Computed values

| compound | space group | method | result |
|---|---|---|---|
| C₁₄H₁₅FO₃S | P-1 | r²SCAN+rVV10 | nearest-neighbour H–O distance 1.02 angstrom; nearest-neighbour C–H distance 1.08 angstrom; nearest-neighbour C–O distance 1.23 angstrom; C–C nearest-neighbor distance 1.36 angstrom; nearest-neighbour C–F distance 1.36 angstrom; nearest-neighbour C–S distance 1.75 angstrom |
| RbAg₂VO₄ | I-42m | r²SCAN | me* 0.96 mₑ |
| Ni₂Fe₃Cr(PO₄)₆ | R3 | r²SCAN+U | elastic constant C15 -0.4 GPa |
| Sr₂TeF₂ | I4/mmm | r²SCAN shifted to the HSE06 gap | refractive index perpendicular to the c axis at 589 nm 2.22; refractive index n in the crystallographic c direction at λ = 589 nm 2.04 |